Relaxed structures from a DFT study of CH3CH2OH adsorbed on Ir(111) precovered with 3.1 acac per nm²

They can include metastable forms and reference structures, such as a clean host or a free molecule. Learned potentials proposed many of the starting structures, and made any amorphous part.

A slab (C27H41Ir150O11), relaxed in rev-vdW-DF2 with the first 100 atoms held:
229
Lattice="13.643 0 0 -6.8215 11.8152 0 0 0 32.5" pbc="T T F"
Ir 1.364 0.788 6
Ir 4.093 0.788 6
Ir 6.821 0.788 6
Ir 9.55 0.788 6
Ir 12.279 0.788 6
Ir 0 3.151 6
Ir 2.729 3.151 6
Ir 5.457 3.151 6
Ir 8.186 3.151 6
Ir 10.914 3.151 6
Ir -1.364 5.514 6
Ir 1.364 5.514 6
Ir 4.093 5.514 6
Ir 6.822 5.514 6
Ir 9.55 5.514 6
Ir -2.729 7.877 6
Ir 0 7.877 6
Ir 2.729 7.877 6
Ir 5.457 7.877 6
Ir 8.186 7.877 6
Ir -4.093 10.24 6
Ir -1.364 10.24 6
Ir 1.364 10.24 6
Ir 4.093 10.24 6
Ir 6.822 10.24 6
Ir 0 0 8.228
Ir 2.729 0 8.228
Ir 5.457 0 8.228
Ir 8.186 0 8.228
Ir 10.914 0 8.228
Ir -1.364 2.363 8.228
Ir 1.364 2.363 8.228
Ir 4.093 2.363 8.228
Ir 6.822 2.363 8.228
Ir 9.55 2.363 8.228
Ir -2.729 4.726 8.228
Ir 0 4.726 8.228
Ir 2.729 4.726 8.228
Ir 5.457 4.726 8.228
Ir 8.186 4.726 8.228
Ir -4.093 7.089 8.228
Ir -1.364 7.089 8.228
Ir 1.364 7.089 8.228
Ir 4.093 7.089 8.228
Ir 6.821 7.089 8.228
Ir -5.457 9.452 8.228
Ir -2.729 9.452 8.228
Ir 0 9.452 8.228
Ir 2.729 9.452 8.228
Ir 5.457 9.452 8.228
Ir 0 1.575 10.456
Ir 2.729 1.575 10.456
Ir 5.457 1.575 10.456
Ir 8.186 1.575 10.456
Ir 10.914 1.575 10.456
Ir -1.364 3.938 10.456
Ir 1.364 3.938 10.456
Ir 4.093 3.938 10.456
Ir 6.822 3.938 10.456
Ir 9.55 3.938 10.456
Ir -2.729 6.301 10.456
Ir 0 6.301 10.456
Ir 2.729 6.301 10.456
Ir 5.457 6.301 10.456
Ir 8.186 6.301 10.456
Ir -4.093 8.665 10.456
Ir -1.364 8.665 10.456
Ir 1.364 8.665 10.456
Ir 4.093 8.665 10.456
Ir 6.821 8.665 10.456
Ir -5.457 11.027 10.456
Ir -2.729 11.027 10.456
Ir 0 11.027 10.456
Ir 2.729 11.027 10.456
Ir 5.457 11.027 10.456
Ir 1.364 0.788 12.684
Ir 4.093 0.788 12.684
Ir 6.821 0.788 12.684
Ir 9.55 0.788 12.684
Ir 12.279 0.788 12.684
Ir 0 3.151 12.684
Ir 2.729 3.151 12.684
Ir 5.457 3.151 12.684
Ir 8.186 3.151 12.684
Ir 10.914 3.151 12.684
Ir -1.364 5.514 12.684
Ir 1.364 5.514 12.684
Ir 4.093 5.514 12.684
Ir 6.822 5.514 12.684
Ir 9.55 5.514 12.684
Ir -2.729 7.877 12.684
Ir 0 7.877 12.684
Ir 2.729 7.877 12.684
Ir 5.457 7.877 12.684
Ir 8.186 7.877 12.684
Ir -4.093 10.24 12.684
Ir -1.364 10.24 12.684
Ir 1.364 10.24 12.684
Ir 4.093 10.24 12.684
Ir 6.822 10.24 12.684
Ir 5.461 0.018 14.893
Ir 8.196 0.01 14.902
Ir 10.904 0.007 14.924
Ir 1.344 2.355 14.883
Ir 4.097 2.371 14.906
Ir 6.818 2.374 14.928
Ir 9.552 2.357 14.906
Ir 12.275 2.356 14.904
Ir -2.719 4.744 14.913
Ir 0.01 4.739 14.894
Ir 2.73 4.726 14.914
Ir 5.454 4.724 14.906
Ir 8.178 4.726 14.892
Ir -4.085 7.104 14.908
Ir -1.363 7.089 14.929
Ir 1.361 7.087 14.898
Ir 4.064 7.085 14.933
Ir 6.817 7.124 14.915
Ir -2.733 9.442 14.904
Ir -0.015 9.444 14.898
Ir 5.429 9.44 14.941
Ir 2.723 9.465 14.921
Ir 8.173 9.463 14.945
Ir -4.113 11.808 14.885
Ir 6.808 11.81 14.899
Ir 2.728 1.574 17.033
Ir 8.175 6.284 17.048
Ir -0.019 11.016 17.038
Ir -2.708 11.056 17.038
Ir 5.465 1.543 17.125
Ir 8.197 1.581 17.137
Ir 10.942 1.605 17.097
Ir -1.327 3.929 17.072
Ir 1.345 3.884 17.058
Ir 6.863 3.955 17.114
Ir 9.56 3.974 17.054
Ir 2.742 6.21 17.115
Ir -2.697 6.267 17.138
Ir 5.479 6.318 17.054
Ir 4.052 8.629 17.137
Ir -4.089 8.652 17.136
Ir -1.354 8.664 17.101
Ir 1.347 8.681 17.092
Ir 6.808 8.658 17.148
Ir 2.727 11.039 17.113
Ir 5.449 11.025 17.09
Ir -5.388 11.053 17.096
Ir 0.013 1.532 17.233
Ir 4.106 3.91 17.155
Ir 0.052 6.3 17.201
C 0.138 0.462 19.148
O 2.192 6.011 19.114
C 0.986 6.714 19.136
C 1.327 8.23 19.125
C 5.783 11.252 19.136
O -5.5 11.553 19.083
O 10.788 1.82 19.232
O 5.255 1.564 19.273
C 8.393 1.559 19.295
C 4.266 3.757 19.289
O 6.64 4.202 19.293
O -3.038 6.325 19.285
C -3.947 8.559 19.299
O 3.733 8.6 19.257
O -1.559 8.896 19.256
O 6.644 8.975 19.265
O 2.442 11.123 19.279
C 5.453 4.617 19.528
C 9.659 2.245 19.624
H 0.523 8.779 19.632
C -2.717 9.318 19.572
H 4.901 11.68 19.635
C 8.425 0.149 19.714
H 7.544 2.088 19.734
H 3.376 4.208 19.737
C -3.881 7.156 19.727
H -4.812 9.069 19.73
C 4.517 2.413 19.832
C 2.62 8.484 19.821
C 6.188 10 19.826
H 6.037 6.627 20.049
H 0.969 2.195 20.115
H 4.27 6.306 20.122
H -0.071 5.16 20.198
H -0.916 6.729 20.159
H -2.009 11.233 20.208
C 0.157 1.472 20.283
H -0.794 2.018 20.332
C 5.266 5.888 20.303
C 0.066 6.252 20.251
H -3.793 11.025 20.315
H 10.403 4.1 20.395
H 8.171 5.92 20.41
C -2.819 10.534 20.442
H 0.249 10.563 20.627
C 9.653 3.337 20.65
H 8.659 3.79 20.738
C 8.846 6.688 20.823
C 0.713 11.534 20.848
H 6.758 0.464 21.049
H 2.931 1.662 21.016
H 2.27 5.224 21.116
C 3.943 2.076 21.175
H 0.491 6.523 21.236
H 8.251 7.507 21.242
H 0.331 0.958 21.25
C 2.628 8.513 21.324
C 6.148 9.964 21.329
H 5.335 5.638 21.381
H -2.721 10.207 21.497
H 9.926 2.892 21.627
H 9.444 6.209 21.615
H 4.543 1.307 21.678
H 2.774 7.48 21.692
H 1.671 8.871 21.723
H 6.063 8.933 21.695
H 3.454 9.13 21.697
H 7.097 10.393 21.699
H 5.332 10.586 21.722
H 3.842 2.978 21.794
H 1.337 11.417 21.753
O 2.577 5.064 22.035
H 1.297 3.422 22.254
C 1.564 4.366 22.767
H 0.643 4.974 22.831
H 3.001 3.454 24.109
C 2.1 4.083 24.155
H 2.364 5.021 24.664
H 1.344 3.56 24.759

A slab (C27H41Ir150O11), relaxed in rev-vdW-DF2 with the first 100 atoms held:
229
Lattice="13.643 0 0 -6.8215 11.8152 0 0 0 32.5" pbc="T T F"
Ir 1.364 0.788 6
Ir 4.093 0.788 6
Ir 6.821 0.788 6
Ir 9.55 0.788 6
Ir 12.279 0.788 6
Ir 0 3.151 6
Ir 2.729 3.151 6
Ir 5.457 3.151 6
Ir 8.186 3.151 6
Ir 10.914 3.151 6
Ir -1.364 5.514 6
Ir 1.364 5.514 6
Ir 4.093 5.514 6
Ir 6.822 5.514 6
Ir 9.55 5.514 6
Ir -2.729 7.877 6
Ir 0 7.877 6
Ir 2.729 7.877 6
Ir 5.457 7.877 6
Ir 8.186 7.877 6
Ir -4.093 10.24 6
Ir -1.364 10.24 6
Ir 1.364 10.24 6
Ir 4.093 10.24 6
Ir 6.822 10.24 6
Ir 0 0 8.228
Ir 2.729 0 8.228
Ir 5.457 0 8.228
Ir 8.186 0 8.228
Ir 10.914 0 8.228
Ir -1.364 2.363 8.228
Ir 1.364 2.363 8.228
Ir 4.093 2.363 8.228
Ir 6.822 2.363 8.228
Ir 9.55 2.363 8.228
Ir -2.729 4.726 8.228
Ir 0 4.726 8.228
Ir 2.729 4.726 8.228
Ir 5.457 4.726 8.228
Ir 8.186 4.726 8.228
Ir -4.093 7.089 8.228
Ir -1.364 7.089 8.228
Ir 1.364 7.089 8.228
Ir 4.093 7.089 8.228
Ir 6.821 7.089 8.228
Ir -5.457 9.452 8.228
Ir -2.729 9.452 8.228
Ir 0 9.452 8.228
Ir 2.729 9.452 8.228
Ir 5.457 9.452 8.228
Ir 0 1.575 10.456
Ir 2.729 1.575 10.456
Ir 5.457 1.575 10.456
Ir 8.186 1.575 10.456
Ir 10.914 1.575 10.456
Ir -1.364 3.938 10.456
Ir 1.364 3.938 10.456
Ir 4.093 3.938 10.456
Ir 6.822 3.938 10.456
Ir 9.55 3.938 10.456
Ir -2.729 6.301 10.456
Ir 0 6.301 10.456
Ir 2.729 6.301 10.456
Ir 5.457 6.301 10.456
Ir 8.186 6.301 10.456
Ir -4.093 8.665 10.456
Ir -1.364 8.665 10.456
Ir 1.364 8.665 10.456
Ir 4.093 8.665 10.456
Ir 6.821 8.665 10.456
Ir -5.457 11.027 10.456
Ir -2.729 11.027 10.456
Ir 0 11.027 10.456
Ir 2.729 11.027 10.456
Ir 5.457 11.027 10.456
Ir 1.364 0.788 12.684
Ir 4.093 0.788 12.684
Ir 6.821 0.788 12.684
Ir 9.55 0.788 12.684
Ir 12.279 0.788 12.684
Ir 0 3.151 12.684
Ir 2.729 3.151 12.684
Ir 5.457 3.151 12.684
Ir 8.186 3.151 12.684
Ir 10.914 3.151 12.684
Ir -1.364 5.514 12.684
Ir 1.364 5.514 12.684
Ir 4.093 5.514 12.684
Ir 6.822 5.514 12.684
Ir 9.55 5.514 12.684
Ir -2.729 7.877 12.684
Ir 0 7.877 12.684
Ir 2.729 7.877 12.684
Ir 5.457 7.877 12.684
Ir 8.186 7.877 12.684
Ir -4.093 10.24 12.684
Ir -1.364 10.24 12.684
Ir 1.364 10.24 12.684
Ir 4.093 10.24 12.684
Ir 6.822 10.24 12.684
Ir 5.459 0.019 14.896
Ir 8.195 0.011 14.902
Ir 10.904 0.008 14.928
Ir 1.343 2.354 14.882
Ir 4.095 2.373 14.904
Ir 6.815 2.374 14.927
Ir 9.552 2.358 14.908
Ir 12.273 2.354 14.907
Ir -2.72 4.743 14.917
Ir 0.008 4.74 14.895
Ir 2.728 4.728 14.909
Ir 5.453 4.724 14.904
Ir 8.178 4.725 14.894
Ir -4.083 7.102 14.909
Ir -1.361 7.088 14.933
Ir 1.36 7.089 14.897
Ir 4.068 7.088 14.926
Ir 6.819 7.122 14.913
Ir -2.732 9.442 14.903
Ir -0.014 9.445 14.899
Ir 5.431 9.439 14.939
Ir 2.723 9.467 14.923
Ir 8.176 9.462 14.946
Ir -4.113 11.807 14.885
Ir 6.809 11.809 14.899
Ir 2.725 1.574 17.032
Ir 8.179 6.282 17.048
Ir -0.021 11.017 17.038
Ir -2.71 11.054 17.042
Ir 5.457 1.546 17.131
Ir 8.187 1.581 17.131
Ir 10.945 1.604 17.104
Ir -1.326 3.928 17.074
Ir 1.344 3.884 17.055
Ir 4.099 3.914 17.149
Ir 6.854 3.955 17.11
Ir 9.562 3.969 17.062
Ir 2.744 6.218 17.091
Ir -2.697 6.266 17.145
Ir 5.48 6.318 17.052
Ir -4.085 8.647 17.142
Ir 4.056 8.632 17.132
Ir -1.349 8.665 17.1
Ir 1.346 8.682 17.099
Ir 6.814 8.654 17.145
Ir 2.723 11.042 17.116
Ir 5.451 11.02 17.088
Ir -5.387 11.052 17.098
Ir 0.01 1.53 17.234
Ir 0.055 6.298 17.215
C 0.131 0.456 19.147
O 2.259 6.04 19.064
C 1.041 6.702 19.144
C 1.341 8.23 19.136
C 5.795 11.229 19.133
O -5.498 11.559 19.089
O 3.747 8.605 19.248
O -1.546 8.921 19.25
C 8.341 1.541 19.289
O 5.208 1.595 19.29
O 10.738 1.768 19.276
C 4.227 3.791 19.296
O 6.609 4.201 19.27
O -2.995 6.327 19.292
C -3.929 8.55 19.282
O 6.661 8.954 19.258
O 2.41 11.118 19.275
C 9.589 2.28 19.531
C 5.43 4.628 19.521
C -2.708 9.341 19.558
H 4.895 11.63 19.618
C 8.394 0.139 19.721
H 7.484 2.072 19.712
H 3.341 4.268 19.732
H 0.529 8.759 19.652
H -4.797 9.037 19.739
C 4.446 2.439 19.826
C -3.758 7.183 19.803
C 2.634 8.508 19.819
C 6.21 9.978 19.825
H 6.025 6.638 20.04
H 0.949 2.201 20.112
H -0.008 5.102 20.137
H 8.636 4.09 20.201
H 10.441 4.112 20.248
H 4.267 6.295 20.219
H -2.028 11.26 20.21
C 0.135 1.479 20.272
H -0.812 2.033 20.294
C 5.278 5.886 20.33
C 0.201 6.172 20.292
H -3.808 11.017 20.325
C 9.541 3.502 20.396
H -0.752 6.712 20.36
C -2.824 10.544 20.442
H 8.151 6.501 20.814
H 0.369 10.502 20.768
H 2.883 1.496 20.907
C 0.704 11.542 20.874
H 6.661 0.393 20.963
H 10.932 0.863 21.123
C 3.8 2.067 21.131
C 9.171 6.83 21.078
H 0.293 0.978 21.249
H 0.755 6.285 21.245
C 2.661 8.633 21.321
C 6.161 9.938 21.325
H 9.498 3.155 21.449
H 5.437 5.616 21.395
H -2.71 10.209 21.493
H 9.677 6.005 21.594
H 2.956 9.661 21.586
H 4.462 1.413 21.716
H 3.52 2.953 21.714
H 9.077 7.704 21.738
H 3.42 7.95 21.732
H 6.224 8.905 21.691
H 5.257 10.438 21.702
H 7.032 10.504 21.705
H 1.684 8.413 21.768
H 1.316 11.631 21.79
O 10.603 0.56 21.994
H 11.373 2.336 22.785
C 11.304 1.259 23.027
H 12.34 0.877 23.116
C 10.555 1.051 24.328
H 9.536 1.46 24.257
H 3.657 11.794 24.559
H 11.075 1.548 25.158

A slab (C27H41Ir150O11), relaxed in rev-vdW-DF2 with the first 100 atoms held:
229
Lattice="13.643 0 0 -6.8215 11.8152 0 0 0 32.5" pbc="T T F"
Ir 1.364 0.788 6
Ir 4.093 0.788 6
Ir 6.821 0.788 6
Ir 9.55 0.788 6
Ir 12.279 0.788 6
Ir 0 3.151 6
Ir 2.729 3.151 6
Ir 5.457 3.151 6
Ir 8.186 3.151 6
Ir 10.914 3.151 6
Ir -1.364 5.514 6
Ir 1.364 5.514 6
Ir 4.093 5.514 6
Ir 6.822 5.514 6
Ir 9.55 5.514 6
Ir -2.729 7.877 6
Ir 0 7.877 6
Ir 2.729 7.877 6
Ir 5.457 7.877 6
Ir 8.186 7.877 6
Ir -4.093 10.24 6
Ir -1.364 10.24 6
Ir 1.364 10.24 6
Ir 4.093 10.24 6
Ir 6.822 10.24 6
Ir 0 0 8.228
Ir 2.729 0 8.228
Ir 5.457 0 8.228
Ir 8.186 0 8.228
Ir 10.914 0 8.228
Ir -1.364 2.363 8.228
Ir 1.364 2.363 8.228
Ir 4.093 2.363 8.228
Ir 6.822 2.363 8.228
Ir 9.55 2.363 8.228
Ir -2.729 4.726 8.228
Ir 0 4.726 8.228
Ir 2.729 4.726 8.228
Ir 5.457 4.726 8.228
Ir 8.186 4.726 8.228
Ir -4.093 7.089 8.228
Ir -1.364 7.089 8.228
Ir 1.364 7.089 8.228
Ir 4.093 7.089 8.228
Ir 6.821 7.089 8.228
Ir -5.457 9.452 8.228
Ir -2.729 9.452 8.228
Ir 0 9.452 8.228
Ir 2.729 9.452 8.228
Ir 5.457 9.452 8.228
Ir 0 1.575 10.456
Ir 2.729 1.575 10.456
Ir 5.457 1.575 10.456
Ir 8.186 1.575 10.456
Ir 10.914 1.575 10.456
Ir -1.364 3.938 10.456
Ir 1.364 3.938 10.456
Ir 4.093 3.938 10.456
Ir 6.822 3.938 10.456
Ir 9.55 3.938 10.456
Ir -2.729 6.301 10.456
Ir 0 6.301 10.456
Ir 2.729 6.301 10.456
Ir 5.457 6.301 10.456
Ir 8.186 6.301 10.456
Ir -4.093 8.665 10.456
Ir -1.364 8.665 10.456
Ir 1.364 8.665 10.456
Ir 4.093 8.665 10.456
Ir 6.821 8.665 10.456
Ir -5.457 11.027 10.456
Ir -2.729 11.027 10.456
Ir 0 11.027 10.456
Ir 2.729 11.027 10.456
Ir 5.457 11.027 10.456
Ir 1.364 0.788 12.684
Ir 4.093 0.788 12.684
Ir 6.821 0.788 12.684
Ir 9.55 0.788 12.684
Ir 12.279 0.788 12.684
Ir 0 3.151 12.684
Ir 2.729 3.151 12.684
Ir 5.457 3.151 12.684
Ir 8.186 3.151 12.684
Ir 10.914 3.151 12.684
Ir -1.364 5.514 12.684
Ir 1.364 5.514 12.684
Ir 4.093 5.514 12.684
Ir 6.822 5.514 12.684
Ir 9.55 5.514 12.684
Ir -2.729 7.877 12.684
Ir 0 7.877 12.684
Ir 2.729 7.877 12.684
Ir 5.457 7.877 12.684
Ir 8.186 7.877 12.684
Ir -4.093 10.24 12.684
Ir -1.364 10.24 12.684
Ir 1.364 10.24 12.684
Ir 4.093 10.24 12.684
Ir 6.822 10.24 12.684
Ir 2.728 0.005 14.893
Ir 13.637 0.005 14.903
Ir -1.361 2.363 14.888
Ir 1.363 2.35 14.914
Ir 4.092 2.353 14.924
Ir 6.812 2.361 14.908
Ir 9.554 2.362 14.886
Ir -2.719 4.729 14.926
Ir -0.001 4.739 14.889
Ir 2.746 4.741 14.914
Ir 5.463 4.716 14.946
Ir 8.201 4.713 14.943
Ir -4.084 7.086 14.917
Ir -1.355 7.103 14.928
Ir 1.364 7.1 14.885
Ir 4.109 7.076 14.94
Ir 6.804 7.082 14.91
Ir 2.728 9.442 14.928
Ir 5.451 9.436 14.903
Ir 8.165 9.439 14.892
Ir -2.723 9.454 14.934
Ir -0.005 9.461 14.928
Ir -1.373 11.813 14.897
Ir 1.376 11.791 14.914
Ir 4.109 11.794 14.921
Ir 8.189 1.576 17.019
Ir 1.361 3.94 17.02
Ir -5.456 11.031 17.037
Ir 2.687 1.58 17.119
Ir 10.894 1.568 17.069
Ir 4.093 3.905 17.1
Ir 6.847 3.916 17.124
Ir 9.559 3.935 17.129
Ir -1.32 4.002 17.057
Ir -2.751 6.331 17.118
Ir 2.731 6.292 17.066
Ir 8.19 6.36 17.073
Ir -4.144 8.681 17.076
Ir -1.399 8.666 17.12
Ir 1.346 8.672 17.114
Ir 4.096 8.664 17.102
Ir -2.777 11.035 17.138
Ir 0.033 11.05 17.081
Ir 2.742 11.03 17.121
Ir 5.521 11.079 17.076
Ir 5.478 1.526 17.183
Ir -0.053 1.655 17.233
Ir 0.066 6.306 17.189
Ir 5.484 6.262 17.243
Ir 6.794 8.683 17.258
O 2.3 6.239 19.031
O -0.112 11.523 19.049
C 5.637 0.578 19.131
C 11.273 1.688 19.133
O -1.107 3.723 19.058
C 0.987 6.676 19.14
C 4.449 8.934 19.142
C 5.937 9.382 19.148
O 5.904 10.775 19.059
O 2.663 1.42 19.226
C -0.981 2.345 19.152
O 3.885 3.975 19.178
O 7.029 4.06 19.194
C 1.061 8.238 19.165
O -1.255 8.784 19.218
O 2.923 10.841 19.237
C -2.494 11.525 19.175
O 9.717 3.543 19.275
O -2.546 6.076 19.339
H -2.23 5.132 19.394
C 5.405 5.837 19.372
H 11.344 0.695 19.588
C 10.186 2.463 19.738
H 9.055 6.132 19.69
H 4.272 7.993 19.681
H -2.28 10.609 19.744
C 3.244 0.458 19.794
C 4.275 4.96 19.846
H 1.95 8.493 19.763
C -0.129 8.804 19.782
C 3.632 9.988 19.819
C 6.543 4.999 19.867
H 5.393 6.743 19.99
H -3.646 8.428 20.056
H 6.779 2.053 20.199
H 7.808 9.469 20.165
C 5.838 1.504 20.319
H 0.844 2.435 20.294
H 0.356 4.954 20.277
C 9.995 6.28 20.253
H 7.033 7.883 20.293
C 6.842 8.963 20.294
H -0.013 0.865 20.389
C -0.141 1.956 20.352
H 5.012 2.224 20.413
C 0.369 6.047 20.375
H -0.659 6.394 20.532
H 8.995 1.024 20.714
C -3.582 7.667 20.849
C 9.562 1.93 20.997
H 10.072 5.503 21.03
H 0.532 10.286 21.124
C 2.828 0.136 21.201
H 5.898 0.901 21.246
C 3.726 5.095 21.238
C -0.053 9.354 21.175
H -4.633 11.051 21.176
H -0.653 2.294 21.276
H 2.726 4.649 21.273
H 8.087 4.842 21.343
C 7.03 5.12 21.287
H 0.979 6.327 21.255
H 6.417 9.257 21.275
C 3.689 10.079 21.322
H 8.873 2.657 21.442
H -2.644 7.814 21.402
H 3.679 6.15 21.541
H -4.425 7.807 21.543
H 2.253 0.958 21.642
H -1.053 9.586 21.565
H 4.619 10.608 21.594
H 10.333 1.624 21.721
H 6.873 6.127 21.696
H 2.837 10.645 21.716
H 0.466 8.653 21.846
H 3.729 9.08 21.781
H -3.118 11.711 21.822
H 6.473 4.408 21.921
H 4.37 4.562 21.959

A slab (C27H41Ir150O11), relaxed in rev-vdW-DF2 with the first 100 atoms held:
229
Lattice="13.643 0 0 -6.8215 11.8152 0 0 0 32.5" pbc="T T F"
Ir 1.364 0.788 6
Ir 4.093 0.788 6
Ir 6.821 0.788 6
Ir 9.55 0.788 6
Ir 12.279 0.788 6
Ir 0 3.151 6
Ir 2.729 3.151 6
Ir 5.457 3.151 6
Ir 8.186 3.151 6
Ir 10.914 3.151 6
Ir -1.364 5.514 6
Ir 1.364 5.514 6
Ir 4.093 5.514 6
Ir 6.822 5.514 6
Ir 9.55 5.514 6
Ir -2.729 7.877 6
Ir 0 7.877 6
Ir 2.729 7.877 6
Ir 5.457 7.877 6
Ir 8.186 7.877 6
Ir -4.093 10.24 6
Ir -1.364 10.24 6
Ir 1.364 10.24 6
Ir 4.093 10.24 6
Ir 6.822 10.24 6
Ir 0 0 8.228
Ir 2.729 0 8.228
Ir 5.457 0 8.228
Ir 8.186 0 8.228
Ir 10.914 0 8.228
Ir -1.364 2.363 8.228
Ir 1.364 2.363 8.228
Ir 4.093 2.363 8.228
Ir 6.822 2.363 8.228
Ir 9.55 2.363 8.228
Ir -2.729 4.726 8.228
Ir 0 4.726 8.228
Ir 2.729 4.726 8.228
Ir 5.457 4.726 8.228
Ir 8.186 4.726 8.228
Ir -4.093 7.089 8.228
Ir -1.364 7.089 8.228
Ir 1.364 7.089 8.228
Ir 4.093 7.089 8.228
Ir 6.821 7.089 8.228
Ir -5.457 9.452 8.228
Ir -2.729 9.452 8.228
Ir 0 9.452 8.228
Ir 2.729 9.452 8.228
Ir 5.457 9.452 8.228
Ir 0 1.575 10.456
Ir 2.729 1.575 10.456
Ir 5.457 1.575 10.456
Ir 8.186 1.575 10.456
Ir 10.914 1.575 10.456
Ir -1.364 3.938 10.456
Ir 1.364 3.938 10.456
Ir 4.093 3.938 10.456
Ir 6.822 3.938 10.456
Ir 9.55 3.938 10.456
Ir -2.729 6.301 10.456
Ir 0 6.301 10.456
Ir 2.729 6.301 10.456
Ir 5.457 6.301 10.456
Ir 8.186 6.301 10.456
Ir -4.093 8.665 10.456
Ir -1.364 8.665 10.456
Ir 1.364 8.665 10.456
Ir 4.093 8.665 10.456
Ir 6.821 8.665 10.456
Ir -5.457 11.027 10.456
Ir -2.729 11.027 10.456
Ir 0 11.027 10.456
Ir 2.729 11.027 10.456
Ir 5.457 11.027 10.456
Ir 1.364 0.788 12.684
Ir 4.093 0.788 12.684
Ir 6.821 0.788 12.684
Ir 9.55 0.788 12.684
Ir 12.279 0.788 12.684
Ir 0 3.151 12.684
Ir 2.729 3.151 12.684
Ir 5.457 3.151 12.684
Ir 8.186 3.151 12.684
Ir 10.914 3.151 12.684
Ir -1.364 5.514 12.684
Ir 1.364 5.514 12.684
Ir 4.093 5.514 12.684
Ir 6.822 5.514 12.684
Ir 9.55 5.514 12.684
Ir -2.729 7.877 12.684
Ir 0 7.877 12.684
Ir 2.729 7.877 12.684
Ir 5.457 7.877 12.684
Ir 8.186 7.877 12.684
Ir -4.093 10.24 12.684
Ir -1.364 10.24 12.684
Ir 1.364 10.24 12.684
Ir 4.093 10.24 12.684
Ir 6.822 10.24 12.684
Ir 5.46 0.018 14.894
Ir 8.197 0.011 14.902
Ir 10.904 0.007 14.925
Ir 1.344 2.355 14.884
Ir 4.096 2.371 14.905
Ir 6.817 2.374 14.927
Ir 9.552 2.358 14.907
Ir 12.275 2.356 14.904
Ir -2.719 4.745 14.915
Ir 0.01 4.739 14.894
Ir 2.73 4.726 14.914
Ir 5.454 4.724 14.906
Ir 8.178 4.726 14.891
Ir -4.085 7.104 14.908
Ir -1.364 7.089 14.932
Ir 1.361 7.087 14.898
Ir 4.065 7.085 14.933
Ir 6.817 7.123 14.915
Ir -2.733 9.443 14.902
Ir -0.015 9.445 14.898
Ir 5.43 9.44 14.941
Ir 2.723 9.466 14.921
Ir 8.174 9.463 14.945
Ir -4.113 11.808 14.885
Ir 6.809 11.809 14.899
Ir 2.728 1.574 17.033
Ir 8.177 6.284 17.047
Ir -0.019 11.017 17.037
Ir -2.709 11.055 17.04
Ir 5.464 1.543 17.126
Ir 8.195 1.58 17.135
Ir 10.944 1.605 17.096
Ir -1.326 3.93 17.072
Ir 1.345 3.884 17.058
Ir 6.862 3.954 17.11
Ir 9.561 3.974 17.056
Ir 2.742 6.211 17.116
Ir -2.701 6.268 17.143
Ir 5.479 6.317 17.055
Ir 4.054 8.629 17.137
Ir -4.087 8.65 17.139
Ir -1.352 8.666 17.099
Ir 1.348 8.682 17.092
Ir 6.81 8.657 17.148
Ir 2.727 11.04 17.114
Ir 5.449 11.024 17.091
Ir -5.389 11.053 17.096
Ir 0.012 1.532 17.234
Ir 4.106 3.911 17.152
Ir 0.053 6.3 17.203
C 0.136 0.461 19.148
O 2.195 6.017 19.118
C 0.99 6.721 19.138
C 1.33 8.236 19.125
C 5.785 11.248 19.138
O -5.5 11.554 19.083
O 10.782 1.81 19.238
O 5.253 1.572 19.273
C 8.386 1.556 19.294
C 4.273 3.771 19.286
O 6.647 4.204 19.283
O -3.032 6.326 19.287
C -3.943 8.56 19.285
O 3.737 8.603 19.256
O -1.558 8.922 19.251
O 6.65 8.972 19.264
O 2.438 11.123 19.281
C 5.465 4.626 19.524
C 9.648 2.263 19.588
H 0.526 8.787 19.632
C -2.72 9.344 19.558
H 4.901 11.672 19.637
C 8.425 0.151 19.72
H 7.536 2.088 19.729
H 3.386 4.225 19.736
H -4.81 9.055 19.732
C 4.522 2.426 19.832
C -3.804 7.183 19.788
C 2.622 8.491 19.821
C 6.198 9.997 19.826
H 0.964 2.197 20.114
H 4.306 6.332 20.125
H 6.078 6.62 20.062
H -0.079 5.174 20.202
H -0.906 6.753 20.169
H -2.018 11.253 20.216
C 0.153 1.473 20.283
H -0.799 2.016 20.332
C 5.293 5.893 20.309
C 0.07 6.264 20.256
H -3.804 11.046 20.3
H 10.475 4.08 20.368
C -2.832 10.553 20.436
C 9.617 3.417 20.544
H 8.675 3.97 20.451
H 0.241 10.572 20.633
H 8.155 6.281 20.709
C 0.717 11.537 20.858
H 2.933 1.698 21.027
C 9.078 6.797 21.026
H 6.769 0.472 21.068
H 2.289 5.246 21.103
C 3.952 2.097 21.179
H 0.502 6.529 21.24
H 0.329 0.96 21.251
C 2.632 8.525 21.324
C 6.171 9.963 21.33
H 5.349 5.634 21.385
H -2.746 10.22 21.49
H 9.679 3.012 21.574
H 9.665 6.091 21.629
H 8.794 7.674 21.621
H 4.545 1.32 21.678
H 2.787 7.495 21.695
H 1.673 8.877 21.723
H 6.112 8.93 21.698
H 3.454 9.15 21.693
H 7.113 10.413 21.69
H 5.346 10.568 21.729
H 3.866 3 21.798
H 1.345 11.407 21.757
O 2.594 5.087 22.023
H 1.319 3.441 22.234
C 1.585 4.382 22.752
H 0.662 4.986 22.823
H 3.026 3.463 24.086
C 2.124 4.091 24.138
H 1.371 3.564 24.741
H 2.389 5.027 24.652
